r²SCAN run on Heusler Co₂ZnGe finished: maximum atomic magnetic moment μ_max = 0.76 Bohr magnetons, volume magnetization μ0M = 0.00 T, abs(P(EF)) = 0.0 %, energy of the lowest non-ferromagnetic order relative to the ferromagnetic state = -33 meV per magnetic atom
r²SCAN run on Zr5Ga2Si in I4/mcm finished: maximum atomic magnetic moment μ_max = 0.22 Bohr magnetons, volume magnetization μ0M = 0.12 T, abs(P(EF)) = 41 %, energy of the lowest non-ferromagnetic order relative to the ferromagnetic state = 5 meV per magnetic atom
r2SCAN+rVV10 run on MnClF in Pmmn, #59 finished: maximum atomic magnetic moment μ_max = 4.14 Bohr magnetons, volume magnetization μ0M = 0.00 T, energy of the lowest non-ferromagnetic order relative to the ferromagnetic state = -35 meV per magnetic atom
BEEF-vdW run on Gd₂LuO₄I in Imm2, #44 finished: maximum atomic magnetic moment μ_max = 6.78 Bohr magnetons, volume magnetization μ0M = 0.00 T, energy of the lowest non-ferromagnetic order relative to the ferromagnetic state = -4 meV per magnetic atom